Calculated properties

V2STe2 (P-6m2, no. 187), spins alternating (11-20) planes by optB86b-vdW → net magnetization 0.00 Bohr magnetons per atom